With GGA-PBEsol, we obtain for perovskite BaTiO3 with 1 Ba replaced by La and 1 Ti by Al in a supercell of 8 formula units (one quasi-random cell, stress-free, space group R3m, pseudocubic axes a ≤ b ≤ c) (remark: not checked against measurements; the cell is polar, so this may be a frozen ferroelectric's response; includes local shifts around the defects) an ionic polarization calculated from formal charges of 14.1 μC cm⁻².

Calculations on rutile TiO2 with 1 La for Ti and 1 Cl for O in 16 formula units (lowest arrangement found, stress-free, space group Cm, the ideal rutile cell's axes a ≤ b) with r2SCAN+rVV10 (remark: not checked against measurements; the rutile cell can't hold a distortion that may lower it; functionals disagree on whether it's polar; the cell is polar, so this may be a frozen ferroelectric's response; its symmetry isn't settled; undoped rutile TiO2 comes out much too soft; includes local shifts around the defects) yield an ionic polarization calculated from formal charges of 26.2 μC cm⁻².

Calculations on perovskite SrZrO3 with 1 Sr replaced by La and 1 O by N in a supercell of 8 formula units (lowest arrangement found, stress-free, space group Pm, pseudocubic axes a ≤ b ≤ c) with LDA (remark: not checked against measurements; the cell is polar, so this may be a frozen ferroelectric's response; includes local shifts around the defects) yield an ionic polarization calculated from formal charges of 1.6 μC cm⁻².

With LDA, we obtain for PbTiO3 perovskite ((110) film at +2% biaxial strain, space group P1, pseudocubic axes a ≤ b) (remark: not checked against measurements; the cell is polar, so this may be a frozen ferroelectric's response; one mode may be slightly unstable) an ionic polarization calculated from formal charges of 49.6 μC cm⁻².

With GGA-PBEsol, we obtain for perovskite SrTiO3 with 2 Sr replaced by Na and 2 Ti by Nb in a supercell of 8 formula units (one quasi-random cell, stress-free, space group P1, pseudocubic axes a ≤ b ≤ c) (remark: not checked against measurements; functionals give different space groups; the cell is polar, so this may be a frozen ferroelectric's response; omits the quantum motion that keeps real SrTiO3 non-polar; includes local shifts around the defects) an ionic polarization calculated from formal charges of 16.6 μC cm⁻².

With r2SCAN+rVV10, we obtain for anatase-phase TiO2 with 2 Y substituted for Ti and 1 O atom removed in a cell of 24 formula units (lowest arrangement found, stress-free, space group Pm, the ideal anatase cell's axes a ≤ b) (remark: not checked against measurements; the cell is polar, so this may be a frozen ferroelectric's response; includes local shifts around the defects) an ionic polarization calculated from formal charges of 1.8 μC cm⁻².

With GGA-PBEsol, we obtain for a (111) superlattice of perovskite BaTiO3 and CaTiO3 (2 and 2 cation planes in turn, stress-free, space group R3, pseudocubic axes a ≤ b ≤ c) (remark: not checked against measurements; the cell is polar, so this may be a frozen ferroelectric's response) an ionic polarization calculated from formal charges of 27.8 μC cm⁻².

With GGA-PBEsol, we obtain for Dy-doped rutile TiO2 with 1 Dy replacing Ti and 1 interstitial H per 16 formula units (lowest arrangement found, stress-free, space group P1, the ideal rutile cell's axes a ≤ b) (remark: not checked against measurements; the rutile cell can't hold a distortion that may lower it; the cell is polar, so this may be a frozen ferroelectric's response; undoped rutile TiO2 comes out much too soft; includes local shifts around the defects) an ionic polarization calculated from formal charges of 10.1 μC cm⁻².

With LDA, we obtain for perovskite SrTiO3 with 6 Ba for Sr and 6 Hf for Ti in 8 formula units (one quasi-random cell, stress-free, space group Cm, pseudocubic axes a ≤ b ≤ c) (remark: not checked against measurements; the cell is polar, so this may be a frozen ferroelectric's response; omits the quantum motion that keeps real SrTiO3 non-polar; includes local shifts around the defects) an ionic polarization calculated from formal charges of 7.3 μC cm⁻².

With LDA, we obtain for BaTiO3 (perovskite, 8 f.u.) with 1 Bi-for-Ba and 1 Li-for-Ba substitutions (lowest arrangement found, stress-free, space group P4mm, pseudocubic axes a ≤ b ≤ c) (remark: not checked against measurements; the cell is polar, so this may be a frozen ferroelectric's response; includes local shifts around the defects) an ionic polarization calculated from formal charges of 36.2 μC cm⁻².

With r2SCAN+rVV10, we obtain for perovskite-phase CaTiO3 with 2 sodium substituted for calcium and 1 oxygen vacancy for every 8 formula units (lowest arrangement found, stress-free, space group P1, pseudocubic axes a ≤ b ≤ c) (remark: not checked against measurements; the perovskite cell's tilts and polarity may come from its cation order; the cell is polar, so this may be a frozen ferroelectric's response; includes local shifts around the defects) an ionic polarization calculated from formal charges of 13.8 μC cm⁻².